Simulation summary

- HgPd3Te4 in #164: r2SCAN+rVV10 modulus of rigidity (G) 7 GPa, modulus of elasticity 19 GPa
- CuInMn2 in #216: r2SCAN modulus of rigidity (G) 30 GPa, modulus of elasticity 81 GPa
- AgHg2GaS4 in I-4: r2SCAN modulus of rigidity (G) 18 GPa, modulus of elasticity 49 GPa
- F5FeMn in #62: r2SCAN+U modulus of rigidity (G) 33 GPa, modulus of elasticity 88 GPa
- FeCoAl4 in I41/amd: r2SCAN modulus of rigidity (G) 102 GPa, modulus of elasticity 250 GPa
- Ni4O5Zn in #12: r2SCAN+U modulus of rigidity (G) 99.7 GPa, modulus of elasticity 258 GPa
- MgRh3YZn in #160: r2SCAN modulus of rigidity (G) 48 GPa, modulus of elasticity 130 GPa
- BaMg2Sb2 in #164: r2SCAN+rVV10 modulus of rigidity (G) 28 GPa, modulus of elasticity 68 GPa
- BBe8C2N in #123: r2SCAN modulus of rigidity (G) 190 GPa, modulus of elasticity 427 GPa
- Co3Nb5 in #229: PBEsol modulus of rigidity (G) 70 GPa, modulus of elasticity 189 GPa
- AlMgNO in #29: r2SCAN modulus of rigidity (G) 84 GPa, modulus of elasticity 214 GPa
- AlBO3 (aluminum orthoborate) in #14: r2SCAN modulus of rigidity (G) 173 GPa, modulus of elasticity 421 GPa
- CrRu in #51: r2SCAN modulus of rigidity (G) 69 GPa, modulus of elasticity 185 GPa
- Mn2Pt in P4/mmm: r2SCAN modulus of rigidity (G) 82 GPa, modulus of elasticity 205 GPa
- Cu3NbO6 in #206: r2SCAN modulus of rigidity (G) 68 GPa, modulus of elasticity 182 GPa
- As2CaSn2 in #166: r2SCAN+rVV10 modulus of rigidity (G) 36 GPa, modulus of elasticity 86 GPa
- B20 manganese monosilicide in #198: r2SCAN modulus of rigidity (G) 107 GPa, modulus of elasticity 269 GPa
- Ca2O5Tl2 in #36: r2SCAN modulus of rigidity (G) 40 GPa, modulus of elasticity 107 GPa
- Pd2S12Sn in #2: r2SCAN+rVV10 modulus of rigidity (G) 11 GPa, modulus of elasticity 29 GPa
- S8Sc5Zr2 in #139: r2SCAN+rVV10 modulus of rigidity (G) 60 GPa, modulus of elasticity 151 GPa
- SbB2O2F5 in P-1: r2SCAN+rVV10 modulus of rigidity (G) 12 GPa, modulus of elasticity 30 GPa
- CdSnMo2O6 in R3: r2SCAN+U modulus of rigidity (G) 63 GPa, modulus of elasticity 169 GPa
- Cr3O8 in #147: r2SCAN+U modulus of rigidity (G) 18 GPa, modulus of elasticity 41 GPa
- Cr2O6ReSr in #148: r2SCAN+U modulus of rigidity (G) 47 GPa, modulus of elasticity 123 GPa